First-principles data

* pristine monoclinic HfO₂(001), surface Hf atom (bonded to 6 O; 0.8 Å below the adsorbate-free surface's top heavy atom) beside intact adsorbed B2H6, coverage 0.95 per nm²: HSE06 ΔSCF on r²SCAN+rVV10 geometries (remark: its lab check passed, but had no case like this; the surface is metastable, as it has a lower form; at best metastable, as a reacted form is lower; a bond of the surface opens; less sure for a transition metal in a compound) core-level Hf 4f7/2 binding-energy shift (relative to the substrate's own line) -0.18 eV